Crystal  Symmetry  Case  Theory  Remark  Result
bridgmanite (MgSiO3)  Pnma  neutral Mg monovacancy, vs. pure elements, 40 atoms/cell  MACE-MPA-0 (machine-learned potential)  -  defect formation energy 7.12 eV
MoSi2-type Au2Al(001) slab  -  t_film = 8.8 Å  GGA-PBEsol  -  surface energy 1.44 J/m²
Te4 Ti1 Zr1  P2/m  free-standing 2D crystal, 1-layer  r²SCAN  doubtful: the k-mesh, or the interpolation on it, may be too coarse  density of states within about 0.2 eV of the Fermi level 0.284 states/eV per atom
Ge3SSeTe  Cm  (010) surface, 6.0 Å film  r²SCAN  doubtful: it includes the strain energy of another functional's geometry  surface energy 0.30 J/m²